First-principles data

tetragonal MgB2SiN4 (I-42m) / r²SCAN / electron effective mass: 0.43 electron masses